Calculated properties

PBE0-D3(BJ) predicts that gaseous ZnMe(NHiPr) has a dipole moment of 0.17 D, a HOMO energy of -5.96 eV, a computed HOMO-LUMO gap of 5.61 eV, a zero-point energy of 380.9 kJ/mol, a standard entropy at 298 K of 412 J/(mol K) and a harmonic wavenumber of the strongest infrared band of 1306 cm-1.

DFT (PBEsol) gives monoclinic ZrO₂ (P21/c) alloyed with Ti at 3.12% of the metal sites (relaxed lattice parameters and positions (zero stress), one Zr₃₁TiO₆₄ SQS, no configurational averaging) (remark: not checked against measurements) an energy relative to the polar Pca21 phase of -54.2 meV per formula unit.

ωB97M-V/SMD//B3LYP-D4 predicts that the aqueous cleavage of the Si-O bond of Si(OH)3-OAl(OH)3⁻ (a cluster model of a silicate of Al) by water (in neat water with 3 additional explicit waters, associative route) (remark: this method missed its lab check; the change with temperature is unreliable; the metal has fewer neighbors than in many solids, so may react far more easily than its film; the metal may hold too few waters; forms with a further bridge, which can be much lower, were left out) has a Gibbs energy barrier at 80 °C (largest rise from the reactants or any minimum reached first) of 121.1 kJ/mol, a log10 of the Eyring rate per bond in s⁻¹ (80 °C, in pure water) of -5.0, a Gibbs energy barrier at 160 °C (largest rise from the reactants or any minimum reached first) of 138.0 kJ/mol and a log10 of the Eyring rate per bond in s⁻¹ (160 °C, in pure water) of -3.7.

a collision-limit estimate on CCSD(T)//PBE0-D3(BJ) predicts that the gas-phase reaction GaMe2(OH) → GaMe(OH) + Me (remark: not checked against measurements) has a log10 of an upper bound on the high-pressure rate constant in s⁻¹ (200 °C) of -16.6, a log10 of an upper bound on the high-pressure rate constant in s⁻¹ (300 °C) of -10.5 and a log10 of an upper bound on the high-pressure rate constant in s⁻¹ (400 °C) of -6.3.

PBE0-D3(BJ)/SMD//B3LYP-D4 predicts that the breaking of the Ge-O bond in a cluster model of GeO₂, GeCl(OH)₂-OGeH₃, on reaction with HF₂⁻ in the aqueous phase (microsolvated by 3 extra waters, 1 mol/L etchant, associative route) (remark: this method missed its lab check; the change with temperature is unreliable) has a log10 of the Eyring rate per bond in s⁻¹ (80 °C, 1 mol/L of etchant) of 6.7.

RPBE//r2SCAN+rVV10 predicts that the removal of one surface atom as WO(g) on initially bare W(110), after adsorbing 21.2 O per nm² (0.85 nm² cell) (remark: not checked against measurements; a rebuilt layer, which a real surface needn't reach; an upper bound; this coverage is unstable against its neighbours, or a lower structure was missed) has a removal energy (at the easiest site found, with any ligands taken from the surface) of 6.38 eV.

HSE06-D3(BJ)//r2SCAN+rVV10 predicts that the reaction SiHSiH3(g) + H* → SiH2(SiH3)* (insertion in a surface bond) at a surface Ge atom on H-terminated Ge(110) (1.36 nm² surface cell) (remark: not checked against measurements; a structure isn't fully relaxed) has a reaction energy (from the separated reactants to the product) of -3.23 eV.

ωB97M-V/C-PCM//B3LYP-D4 gives aqueous-phase oxidation of the Ge-H bond in the GeH(GeH₃)(OH)-H cluster model of Ge by the HO₂⁻ anion (stepwise oxidation mechanism, 3 additional explicit waters, etchant concentration 1 mol/L) (remark: this method missed its lab check; probably too high, as this functional overestimates saddles with a long O-O bond) a Gibbs energy of the second transition state relative to the separated reactants (H-O forms, Ge-H breaks and O-O breaks, 25 °C) of 109.1 kJ/mol.

B2GP-PLYP-D3(BJ)//ωB97X-D3(BJ) predicts that gaseous CuCl2 (name: copper dichloride) (remark: not checked against measurements) has an adiabatic ionization energy (the cation is rearranged) of 9.93 eV.

DFT (PBEsol) gives the band of the antisymmetric C-H stretch of CH3 bonded to Si (4 modes per cell) at the reacting site before the step O-H* + O-SiMe2(NMe2)* → (O)2SiMe2* + HNMe2 (earlier: SiMe2(NMe2)2 binds at O-H and loses NMe2 as HNMe2) on amorphous SiO2 with 4.1 OH per nm² (1.5 nm² cell) (remark: such values missed their lab check in r2SCAN+rVV10; one small patch, and a learned potential made the glass) a harmonic wavenumber (intensity-weighted mean) of 3042 cm-1.

r2SCAN on HSE06 geometries predicts that a vacancy on the O sublattice neighboring C incorporated on the N sublattice in sinoite (Si₂N₂O) (charge state +2, total spin 1/2, approximate point group C1) has a net spin on all the C atoms of 0.79 electrons, a net spin on all the N atoms of 0.10 electrons, a net spin on all the O atoms of 0.07 electrons and a net spin on all the Si atoms of 0.04 electrons.

DFT (PBEsol) predicts that layered hexagonal Al₀.₇₅Sc₀.₂₅N alloyed with La (16.7% of the cation sublattice), flat layers imposed (Al₂₈Sc₁₂La₈N₄₈ SQS supercell, one configuration, coherent with wurtzite (0001) at 0% biaxial strain) (remark: not checked against measurements) has an energy relative to the wurtzite film of 271.1 meV per formula unit.

hybrid DFT (HSE06) predicts that Na on Ga's site in β-Ga2O3 (space group C2/m) (in its lowest form at each charge) (remark: not checked against measurements) has a relaxation volume (charge -1, Fermi level at the valence band top) of 9.5 Å³ and a relaxation volume (charge -1, Fermi level at the conduction band bottom) of 2.1 Å³.

rev-vdW-DF2 gives the surface reaction BH₃* + F* ⟶ BH₂* + HF* on the Mo(321) slab (remark: not checked against measurements) a reaction energy (each species adsorbed separately) of 1.49 eV.

ωB97M(2)//PBE0-D3(BJ) predicts that the gas-phase reaction CdBr2 → CdBr + Br has a bond dissociation enthalpy at 298 K of 335.3 kJ/mol.

harmonic transition-state theory on r2SCAN+rVV10//rev-vdW-DF2 predicts that the reaction Al(N(CH3)2)2(MeCp)* → Al(N(CH3)2)2* + (MeCp)* on Al/Sc-terminated Al3Sc(111) (remark: the same calculation in rev-vdW-DF2 missed its lab check on barriers) has a log10 of the forward rate constant in s⁻¹ (200 °C) of 10.0, a log10 of the forward rate constant in s⁻¹ (300 °C) of 10.7, a log10 of the forward rate constant in s⁻¹ (400 °C) of 11.2, a log10 of the backward rate constant in s⁻¹ (300 °C, per site at unit coverages) of 2.2 and a log10 of the reaction probability per collision from the gas (300 °C) of 0.0.

DFT (r2SCAN) predicts that an In atom (bonded to 6 O; 3.39 Å from the defect) at an O vacancy holding one H (charge +1; as H on metal; the missing O was bonded to 2 In, 1 Ga and 1 Zn; nearest metals In at 2.1 Å, Zn at 2.2 Å, In at 2.2 Å, Ga at 2.4 Å and In at 3.6 Å) in amorphous In-Ga-Zn oxide (In:Ga:Zn = 10:1:1) (remark: such values missed their lab check, which had only other elements; a learned potential made the glass; the sign means little, as η is near 1) has a quadrupole coupling C_Q of ¹¹⁵In of -137 MHz and a field-gradient asymmetry η of 0.94.

B3LYP-D4/C-PCM with 12 explicit outer waters gives the aqueous species MoF₂(H₂O)₄⁺ (S = 3/2 state in an octahedral environment) a mean bond length from Mo to F of 2.029 Å, a mean bond length from Mo to water of 2.159 Å, a number of hydrogen bonds donated to the outer waters of 8 and a number of hydrogen bonds accepted from the outer waters of 3.

B2GP-PLYP-D3(BJ)//ωB97X-D3(BJ) gives the gas-phase dissociative electron attachment e⁻ + SiMeI2 → SiI2 + CH3⁻ (remark: not checked against measurements) a thermochemical threshold energy at 0 K of 2.16 eV.

B2GP-PLYP-D3(BJ)//ωB97X-D3(BJ) predicts that gaseous Sn(OH)4 (name: tetrahydroxotin) (remark: not checked against measurements) has a vertical ionization energy of 11.55 eV, an adiabatic ionization energy of 10.69 eV, a vertical electron affinity of 0.29 eV, an adiabatic electron affinity of 1.03 eV and an anion vertical detachment energy of 2.70 eV.

transition-state theory on rev-vdW-DF2//r2SCAN+rVV10 (no better than guessing on published processes) gives the initial uptake of MoO2Cl2 after the inhibitor 1,3-dimethylimidazol-2-ylidene (100 Pa; a full layer wherever it stays) on clean Mo(110) surface versus an a-SiO₂ surface with 4.1 OH groups per nm² (at 10 Pa precursor) (remark: this method missed its lab check on sticking probabilities; first steps on ideal surfaces, not a film's selectivity; one patch of a glass that a learned potential made; the slab has a lower form; this approach missed its lab check on selectivity; uptake on Mo(110) may be too high) a log10 of the uptake rate on Mo(110) over that on SiO2 (250 °C) of 4.0.

LAK on r2SCAN geometries gives an O atom (bonded to 3 In; to 4 In without the defect; 3.31 Å from the defect) at an O vacancy (charge +2; the missing O was bonded to 3 In and 1 Ga; nearest metals Ga at 2.1 Å, In at 2.5 Å, In at 2.5 Å, In at 2.7 Å and In at 3.3 Å) in non-crystalline In–Ga–Zn oxide with [In]:[Ga]:[Zn] = 3:1:1 (remark: such values missed their lab check; a learned potential made the glass) a quadrupole coupling C_Q of ¹⁷O of 3.96 MHz.

hybrid DFT (HSE06) predicts that O-vacancy defect in a-In-Ga-Zn-O of metal composition In:Ga:Zn = 3:2:1 (atomic) (averaged over 3 O sites, each coordinated by 1 In, 1 Ga and 1 Zn) (remark: a learned potential made the glass; not checked against measurements) has a lowest single-hop barrier (charge +2, the vacancy moves) of 0.46 eV.

hybrid DFT (HSE06) predicts that S on O's site in InGaZnO4 (space group P2/m) (Ga and Zn ordered in rows, charge +1, spin 1/2, on the O site with 2 Ga and 2 Zn at a mean 2.03 Å, about Cs symmetry, nucleus: Ga with 3 O at 1.82 to 1.89 Å and 1 S at 2.25 Å, 2.25 Å from the atom with the most spin, mean of 2 alike) (remark: this charge is never the stable one; the isotropic part lacks core polarization) has a principal ⁶⁹Ga hyperfine value (smallest in size) of -34.5 MHz, a principal ⁶⁹Ga hyperfine value (middle in size) of -35.6 MHz and a principal ⁶⁹Ga hyperfine value (largest in size) of -38.5 MHz.

HSE06-D3(BJ)//r2SCAN+rVV10 predicts that the etch step (*Si)GeI3 + HF(g) → *SiH + GeI3F(g) (HF breaking the last Ge-Si back bond) on Si(111), with one H on each top Si atom (1.15 nm² cell) (remark: not checked against measurements) has an adsorption energy before reaction (negative if bound) of -0.23 eV, a reaction energy (from the separated reactants to the separated products) of 0.78 eV, a reaction energy (from the separated reactants to the adsorbed products, before desorption) of 0.24 eV and a desorption energy of the gaseous product of 0.53 eV.

transition-state theory on optB88-vdW//r2SCAN+rVV10 predicts that the reaction Hf(MeCp)2Me(OMe) → Hf(MeCp)2(OMe)* + Me* (Hf(MeCp)2Me(OMe) = methoxo(methyl)bis(methylcyclopentadienyl)hafnium) at a full inhibitor layer of acetic acid (bound by AcOH → C2H3O2* + ½ H2; 6.7 per nm²), less one molecule per cell, on clean (111) facet of Cu (1.48 nm² surface unit cell, gas-phase pressure of 10 Pa) (remark: not checked against measurements; a product has no bond to the surface, and might desorb; an unconfirmed saddle; the inhibitors move aside, over an unknown barrier; the product can fall back, so it assumes a further step that takes 1 s; with estimated vibrations) has a log10 of the net rate per site in s⁻¹, ignoring competing reactions (150 °C) of -20.2, a log10 of the net rate per site in s⁻¹, ignoring competing reactions (250 °C) of -19.3 and a log10 of the net rate per site in s⁻¹, ignoring competing reactions (350 °C) of -18.6.

RPBE ΔSCF on r2SCAN+rVV10 geometries gives an O atom (bonded to C and Ti) of intact adsorbed Ti(OMe)4 on bare NiAl(110) (coverage 1.08 per nm²) (remark: its lab check passed, but had no case like this) a core-level O 1s binding energy (from the Fermi level, calibrated to one measured line) of 531.24 eV.

LC-ωPBE-D3(BJ)/SMD//B3LYP-D4 gives the aqueous cleavage of the Si-O bond of Si(OH)3-OH by HCl (3 further explicit waters, etchant at 1 mol/L, its parts already together, an alternative to the lowest path found, direct path with no adduct) (remark: this method missed its lab check) a Gibbs energy barrier at 25 °C (largest rise from the reactants or any minimum reached first) of 75.6 kJ/mol.

DFT (r2SCAN) gives Ru (space group P6₃/mmc, #194) (under uniaxial compression along [2-1-10], all other stress components relaxed) (remark: past the first instability in r2SCAN) a volume change (at 18% compressive strain) of -1.4 %.

scalar-relativistic PBE0 predicts that a free pair of neutral niobium and palladium atoms (most stable electronic state found, E = 0 for the dissociated atoms) (remark: not checked against measurements) has an interaction energy (2.2 Å apart) of -2.043 eV.

DFT (r2SCAN) predicts that H at an interstitial site neighboring N incorporated on the O sublattice in anatase (TiO₂) (charge 0, Cs symmetry, atom: the defect's H, with 1 N as neighbours) has a single-atom (Einstein) wavenumber (stiffest axis, with all other atoms held) of 3261 cm-1, a single-atom (Einstein) wavenumber (middle axis, with all other atoms held) of 891 cm-1 and a single-atom (Einstein) wavenumber (softest axis, with all other atoms held) of 670 cm-1.

rev-vdW-DF2 predicts that atomic H adsorbed on N-terminated ε-TaN(10-11) has a shortest bond from adsorbate H to surface Ta of 1.94 Å.